First-principles data

## LaFeSi [P4/nmm, #129]
r2SCAN results
remark: doubtful
density of states within about 0.4 eV of the Fermi level: 0.764 states/eV per atom

## YCI [C2/m, #12], two-dimensional crystal, layer number N = 1
r²SCAN+D3(BJ) results
mean distance to the nearest neighbour: 2.251 Å
height between the outermost atoms: 6.956 Å
lattice constant a: 3.890 Å
lattice constant b: 7.253 Å

## InGaS2 [P6_3mc, #186], neutral Ga_In center, +1.5% biaxial strain in the (0001) plane, 32-atom supercell
PBE+D3(BJ) results
mean outward shift of the defect site's first shell of neighbours: -0.135 Å
largest shift of a host atom: 0.148 Å

## Zn3Tl3Al2GaO12 [Cm]
RPBE+U results
mean electron mass: 0.20 m_e

## Rh2Sn [Pnma, #62], In_Sn center, 25% In doping
r2SCAN results
density of states within about 0.4 eV of the Fermi level: 0.682 states/eV per atom

## β-disodium disulfide, neutral V_Na center (site 2 of 2), Na-rich limit, 32-atom supercell
r2SCAN results
defect formation energy: 2.71 eV

## Mg4Ni3 [C2/m]
r2SCAN results
shortest distance between two atoms: 2.304 Å

## niobium(IV) oxide (NbO2) [I4_1/a, #88], neutral V_O center (site 1 of 2), 24-atom host supercell
PBEsol results
mean outward shift of the defect site's first shell of neighbours: -0.048 Å
largest shift of a host atom: 0.244 Å

## WMo3N4 [P-3m1], neutral W vacancy, 32-atom cell, from the pure elements
PBEsol results
defect formation energy: -0.44 eV

## BaZn2Sn2, (100)-oriented film, approximately 7 Å thick, with Cs on the outermost Ba sites
WC results
work function: 3.43 eV

## NbTaSi2 [Pmm2, #25]
r2SCAN results
density of states within about 0.4 eV of the Fermi level: 0.362 states/eV per atom

## CrB-type calcium monosilicide
LDA results
remark: doubtful
mean Fermi velocity: 3.463 10⁵ m/s